Calculated properties

Q: What does optB88-vdW//rev-vdW-DF2 give for the reaction Ni(EtCp)2* → Ni(EtCp)* + (EtCp)* on Al/Ni-terminated NiAl(110) precovered with 12.2 Al per nm² (A = 1.64 nm²) (remark: the same calculation in rev-vdW-DF2 missed its lab check on clean surfaces' barriers; DFT didn't follow the whole path)?
A: The forward activation barrier from the adsorbed reactant is 0.84 eV and the E_TS relative to the gas-phase reactant is -0.86 eV.

Q: What does r2SCAN+rVV10//rev-vdW-DF2 give for the reaction Ti(CH3CH(CH3)O)2* → Ti(CH3CH(CH2)O)(CH3CH(CH3)O)* + H* on Si/Ti-terminated Ti5Si3(0001) (remark: the same calculation in rev-vdW-DF2 missed its lab check; run without spin, with rev-vdW-DF2's change with spin added; the program warned about an electronic state)?
A: The forward activation barrier from the adsorbed reactant is 0.52 eV.

Q: What does rev-vdW-DF2 give for SiFI₂* → SiI₂* + F* on Si-terminated HfSi(210) (b < c < a) (remark: this method missed its lab check)?
A: The forward activation barrier from the adsorbed reactant is 0.68 eV.

Task: estimate the r2SCAN+rVV10//rev-vdW-DF2 result for Mo(N(CH₃)₂)3* → Mo(N(CH₃)₂)2* + N(CH₃)₂* on the Si-terminated Mo₅Si₃(110) surface (remark: the same calculation in rev-vdW-DF2 missed its lab check).
Answer: forward activation barrier from the adsorbed reactant 0.02 eV

Q: What does r2SCAN+rVV10//rev-vdW-DF2 give for the reaction BH2OCH(CH2N(CH3)2)(CH3)* → dmap* + BH2* on Ni(111) (dmap: 1-dimethylamino-2-propoxide) (remark: the same calculation in rev-vdW-DF2 missed its lab check; a lower, chelated state may have been missed)?
A: The forward activation barrier from the adsorbed reactant is 0.89 eV.

Q: What does r2SCAN+rVV10//rev-vdW-DF2 give for SiCl₄* dissociation to SiCl₃* + Cl* on the (112) face of Si-terminated tetragonal WSi₂ carrying 4.0 N(CH₃)₂ per nm² (A = 1.24 nm²) (remark: the same calculation in rev-vdW-DF2 missed its lab check on clean surfaces' barriers; the barrier may be too low, as DFT didn't follow the whole path)?
A: The forward activation barrier from the adsorbed reactant is 1.04 eV and the E_TS relative to the gas-phase reactant is 0.63 eV.

Q: What does r2SCAN+rVV10//rev-vdW-DF2 give for Ta(HF)(NH)(ads) → Ta(NH)(ads) + HF(ads) on ε-TaN(101̄1) (N termination) (remark: the same calculation in rev-vdW-DF2 missed its lab check; freeing the products takes more than this barrier; a reactant or product has no intact minimum; further bonds break past the saddle)?
A: The forward activation barrier from the adsorbed reactant is 0.18 eV.

Q: What does optB88-vdW//rev-vdW-DF2 give for the reaction Si3H8* → SiH3SiH2SiH2* + H* on Ni-terminated δ-Ni2Si(100) (axes b < a < c) precovered with 5.7 CO per nm² (1.05 nm² cell) (remark: the same calculation in rev-vdW-DF2 missed its lab check on clean surfaces' barriers; the layer rearranges into a higher form than its reference, and a lower one may exist; it may split as it lands)?
A: The forward activation barrier from the adsorbed reactant is 0.06 eV.

Q: What does rev-vdW-DF2 give for the reaction (CH3)2NNH2* → CH3N(CH2)NH2* + H* on Rh(111) precovered with 1.9 acac per nm² (1.57 nm² cell, acac: acetylacetonate) (remark: this method missed its lab check on clean surfaces' barriers; the barrier may be too high, as the path starts above the reactants' lowest state)?
A: The forward activation barrier from the adsorbed reactant is 0.80 eV.

Q: What does optB88-vdW//rev-vdW-DF2 give for the cleavage of adsorbed SiI₂OCH(CH₃)₂ into adsorbed SiIOCH(CH₃)₂ and one I adatom on the Si-terminated (021) face of TiSi₂ in the C49 structure (lattice constants ordered a < c < b) (remark: the same calculation in rev-vdW-DF2 missed its lab check; the saddle is mainly another motion than the bond's breaking)?
A: The forward activation barrier from the adsorbed reactant is 0.13 eV.

Q: What does RPBE//rev-vdW-DF2 give for NiI₂* dissociation to NiI* and I* on NiSi(010) with mixed Ni/Si termination (indexed with b < a < c)?
A: The forward activation barrier from the adsorbed reactant is 0.16 eV.

Task: estimate the optB88-vdW//rev-vdW-DF2 result for the reaction SiCl4* → SiCl3* + Cl* on Si-terminated PtSi(011) (axes b < a < c) precovered with 5.1 Cl per nm² (1.58 nm² cell) (remark: the same calculation in rev-vdW-DF2 missed its lab check on clean surfaces' barriers; the barrier may be too high, as the path starts above the reactants' lowest state; the layer rearranges into a higher form than its reference, and a lower one may exist).
Answer: forward activation barrier from the adsorbed reactant 1.84 eV, E_TS relative to the gas-phase reactant 1.46 eV and transition-state energy relative to that on the clean surface, both referenced to the gas phase 1.42 eV

Q: What does rev-vdW-DF2 give for the reaction Ni(acac)* → Ni(CH3C(O)CHC(CH2)O)* + H* on Al-terminated Ni2Al3(10-11) (acac: acetylacetonate) (remark: this method missed its lab check; the barrier may be too low, as DFT didn't follow the whole path)?
A: The forward activation barrier from the adsorbed reactant is 0.31 eV.

Task: estimate the r2SCAN+rVV10//rev-vdW-DF2 result for the Si-transfer step from adsorbed SiCH₃ to the Pt(111) surface, SiCH₃* → CH₃* + Si* (remark: the same calculation in rev-vdW-DF2 missed its lab check).
Answer: forward activation barrier from the adsorbed reactant 1.65 eV

Q: What does rev-vdW-DF2 give for the surface reaction SiClF* → SiF* + Cl* over ZrSi₂(021), Si-terminated, axes c < a < b (remark: this method missed its lab check; the barrier may be too low, as DFT didn't follow the whole path; the saddle is mainly another motion than the bond's breaking)?
A: The forward activation barrier from the adsorbed reactant is 0.25 eV.

Q: What does r2SCAN+rVV10//rev-vdW-DF2 give for the reaction Mo((CH3)3CN)2Cl2* → Mo((CH3)3CN)Cl2* + (CH3)3CN* on Mo(110) precovered with 3.4 C2H5 per nm² (1.75 nm² cell) (remark: the same calculation in rev-vdW-DF2 missed its lab check on clean surfaces' barriers; it may split as it lands)?
A: The forward activation barrier from the adsorbed reactant is 0.65 eV.